Within r2SCAN+rVV10//rev-vdW-DF2, the reaction (CH3)2NNH2* → N(CH3)2* + NH2* on Rh(111) precovered with 1.3 hfac per nm² (1.57 nm² cell, hfac: hexafluoroacetylacetonate) (remark: the same calculation in rev-vdW-DF2 missed its lab check on clean surfaces' barriers; the slab's lower magnetic state isn't used; the clean surface's cell may differ in width) is found to have an energy of the transition state less that on the clean surface, both relative to the gas of -0.25 eV.

Within RPBE//rev-vdW-DF2, the elementary step CH3OH* → CH2OH* + H* on the Ru(0001) surface precovered by 3.1 Me-amd nm⁻² (1.59 nm² cell, Me-amd: N,N'-dimethylacetamidinate) (remark: it binds differently on the clean surface; the clean surface's cell may differ in width) is found to have an energy of the transition state less that on the clean surface, both relative to the gas of 1.19 eV.